Simulation summary

Crystal  Space group  Theory  Remark  Formation energy [eV atom⁻¹]
Hf$_{2}$CrMn$_{2}$Fe intermetallic  C2/m, #12  DFT-r2SCAN  doubtful  -0.1
titanium vanadium tantalum sulfide TiVTaS$_{6}$  P3m1, #156  BEEF-vdW  doubtful: it relaxed to a cell whose proportions differ from the given one's by over 8%  -1.1
tin hafnium oxide SnHfO$_{3}$  P2$_{1}$/m, #11  DFT-r2SCAN  -  -2.8
ordered InSb$_{0.5}$As$_{0.5}$  I$\bar{4}$2d, #122  DFT (LDA)  -  -0.1
ordered Cs$_{1.5}$Li$_{1.5}$As  R$\bar{3}$m, #166  r2SCAN+D3(BJ)-ATM  -  -0.6
CsRbHCl  R3m, #160  MS-PBEl  -  -1.1
Hg$_{2}$Zn$_{2}$Se$_{3}$Te  R3m, #160  WC  doubtful: it includes the strain energy of another functional's geometry  -0.3
K$_{2}$NaLiTeSe  I2$_{1}$2$_{1}$2$_{1}$, #24  PET-MAD-S 1.6 (machine-learned potential)  -  -1.3
cubic spinel zinc germanate  -  DFT-r2SCAN  -  -1.7
SrLa intermetallic  P$\bar{3}$m1, #164  DFT-HSE06  -  0.1
ScGaCO  P63mc  DFT-r2SCAN  -  -1.6
LaYFe$_{2}$Ge$_{2}$Si$_{4}$  Amm2, #38  DFT-HSE06  -  -0.3
Zr$_{2}$Mg intermetallic  I4/mmm, #139  DFT-HSE06  -  0.0
lanthanum nickel arsenide LaNiAs  P6$_{3}$/mmc, #194  SevenNet-0 (machine-learned potential)  -  -1.1
TaReS$_{3}$Se  P3m1, #156  revTPSS  doubtful: it includes the strain energy of another functional's geometry  -0.6
NbPtCu$_{2}$ intermetallic  P4/mmm, #123  DFT-HSE06  -  0.0
ZrCu$_{2}$Sn intermetallic  Fm$\bar{3}$m, #225  r2SCAN+SOC  -  -0.2
calcium rhodium gold nitride Ca$_{2}$RhAuN  P4/mmm, #123  DFT-r2SCAN  -  -0.8
HfZrCO  P4/mmm  RPA@r2SCAN  -  -1.8
Y$_{2}$Cu$_{2}$GeSn  P$\bar{6}$m2, #187  SevenNet-l3i5 (machine-learned potential)  -  -0.6
BaAu2SiS3Se  P1  PBEsol+D3  doubtful: it includes the strain energy of another functional's geometry  -0.8
Ca$_{2}$CN$_{2}$Cl$_{2}$  C2/m, #12  DFT-r2SCAN  -  -1.8
hafnium zirconium oxide Hf$_{3}$ZrO  Pm$\bar{3}$m, #221  MACE-MPA-0 (machine-learned potential)  -  -1.1
chalcopyrite CdSiSb$_{2}$  -  DFT (LDA)  -  0.1